Sb3Te2 (R-3m) | r2SCAN+rVV10 | principal component of the electric field gradient at the antimony nucleus 4.99 10²¹ V/m² | field-gradient asymmetry (V_xx − V_yy)/V_zz at the Sb nucleus 0.00 | position of the highest-frequency Sb-121 NQR line 19.7 MHz